At the HSE06 level, orthorhombic HfV3O8 in Immm (remark: doubtful: the cell and its end members may not have kept one structure) shows an E_mix (ref. VO2 and HfO2, both P42/mnm) of 2.203 meV per atom.